DFT results

Phosphorus replacing gallium in GaN (charge +2, C3v symmetry) was studied in RPBE at r2SCAN's lattice, where its mean distance from P to 4 N neighbours (for the defect's P) equals 1.701 Å.